Computed values

Task: estimate the r2SCAN+U result for the (1 1 0) CrO6TaTi surface in P42nm (outermost layer 3 O, subsurface Cr2Ti2Ta2O6, from the bulk band edges).
Answer: ionization potential 7.24 eV

Task: estimate the r2SCAN result for the (1 2 0) Ge7Si9 surface in P1 (outermost layer Ge4Si4, subsurface Ge3Si5, from the bulk band edges).
Answer: ionization potential 4.96 eV

Q: What does HSE06 give for the (0 0 1) C6H8CdN10O4 surface in C2/c (outermost layer H, subsurface H, C, half a layer of N, O, CNH, C, 2 N and H, from the bulk band edges)?
A: The ionization potential is 6.35 eV.

Task: estimate the r2SCAN+rVV10 result for the (001) surface of Pb9O4Br10 in P4/n (ending in half a plane of Br over 5 Br, from the bulk band edges).
Answer: ionization potential 6.80 eV

Q: What does r2SCAN+rVV10 give for the (0 1 0) Ge5STe4 surface in Imm2 (outermost layer GeTe, subsurface GeTe, from the bulk band edges)?
A: The ionization potential is 4.36 eV.

Q: What does r2SCAN give for the (11-20) surface of Ba3ZnTiWO9 in P63mc (ending in 2 O over O, from the bulk band edges)?
A: The ionization potential is 6.21 eV.

Q: What does HSE06 give for the (1 0 0) GeS3Sn surface in P21/c (outermost layer S, subsurface Ge, from the bulk band edges)?
A: The ionization potential is 5.86 eV.

Q: What does r2SCAN give for the (11-20) hexagonal H3LaO3 surface in P63/m (outermost layer 2 H, subsurface O and O, from the bulk band edges)?
A: The ionization potential is 5.67 eV.

Task: estimate the r2SCAN result for the (1 0 0) AlO6SbSr2 surface in Fm-3m (outermost layer Sr2O2, subsurface AlSbO4, from the bulk band edges).
Answer: ionization potential 4.12 eV

Q: What does HSE06 give for the (1 1 1) BFMg2O3 surface in Pnma (outermost layer Mg, subsurface OF, from the bulk band edges)?
A: The ionization potential is 6.52 eV.

Q: What does r2SCAN+U give for the (10-10) CoO5Zn4 surface in P3m1 (outermost layer Zn5O5, subsurface Zn3Co2O5, from the bulk band edges)?
A: The ionization potential is 5.82 eV.

Task: estimate the HSE06 result for the (0 0 1) C9H11Cd2NO13 surface in P-1 (outermost layer half a layer of H, subsurface H2O, from the bulk band edges).
Answer: ionization potential 6.95 eV